First-principles data

[GGA-PBEsol] orthorhombic Ba2MnS3 [Pnma, no. 62], H_{i}× defect, 48-atom simulation cell (remark: not the ground state): net spin magnetisation per cell = 39 μB, largest local magnetic moment (spin contribution) = 3.990 μB
[r2SCAN meta-GGA] (11-20)-oriented trigonal ordered In0.5Al0.5P0.5Sb0.5 surface [P3m1, no. 156], film thickness 4.2 Å: IP = 5.62 eV
[r2SCAN meta-GGA] orthorhombic RbCu2Br3 [Cmcm, no. 63], S_{Br} defect (4-fold site), 1 of 12 replaced: net spin magnetisation per cell = 1 μB, largest local magnetic moment (spin contribution) = 0.148 μB
[GGA-PBEsol] tetragonal Nb6WPd [I4/mmm, no. 139]: density of states within about 0.2 eV of the Fermi energy = 0.757 states/eV per atom, Hill-averaged shear modulus G_H = 67.52 GPa, VRH-averaged elastic modulus E = 182.6 GPa, elastic stiffness constant C11 = 307.3 GPa, elastic stiffness constant C12 = 162.5 GPa, elastic stiffness constant C13 = 153.6 GPa